Computed values

With DFT-PBEsol, we obtain for Sc2Au4ZnGa (R-3m) a lowest optical phonon at the zone centre (negative if imaginary) of 37.59 cm⁻¹.

With PET-OMat-S (machine-learned potential), we obtain for In2YBa (P4/mmm, no. 123) a lowest optical phonon at the zone centre (negative if imaginary) of 62.79 cm⁻¹.

Calculations on YHBrI (P-3m1, no. 164) with rVV10 yield a lowest optical phonon at the zone centre (negative if imaginary) of 18.56 cm⁻¹.

Calculations on Sc5As4Se (Immm) with DFT-PBEsol yield a lowest optical phonon at the zone centre (negative if imaginary) of 84.83 cm⁻¹.

Calculations on FeCo4Ni2 (R3m) with MACE-MPA-0 (machine-learned potential) yield a lowest optical phonon at the zone centre (negative if imaginary) of 56.41 cm⁻¹.

Calculations on MoTa2Si2 (P4/mbm, no. 127) with DFT-PBEsol yield a lowest optical phonon at the zone centre (negative if imaginary) of 94.96 cm⁻¹.

With DFT-PBEsol, we obtain for BiGaPt2Hf2 (I-42d, no. 122) a lowest optical phonon at the zone centre (negative if imaginary) of 78.92 cm⁻¹.

Calculations on Zn2Mg2Sr (I4/mmm, no. 139) with DFT-PBEsol yield a lowest optical phonon at the zone centre (negative if imaginary) of 98.51 cm⁻¹.

Calculations on NiAs-type nickel polonide with PET-MAD-S 1.6 (machine-learned potential) yield a lowest optical phonon at the zone centre (negative if imaginary) of 95.77 cm⁻¹.

Calculations on SnAu2Ba2As (P-6m2, no. 187) with MACE-MPA-0 (machine-learned potential) yield a lowest optical phonon at the zone centre (negative if imaginary) of 41.61 cm⁻¹.

With rVV10, we obtain for Pt4S3Se3Te2 (Cm, no. 8) a lowest optical phonon at the zone centre (negative if imaginary) of 33.33 cm⁻¹.

With DFT-PBEsol, we obtain for RhLaBN (P4/nmm, no. 129) a lowest optical phonon at the zone centre (negative if imaginary) of 110.2 cm⁻¹.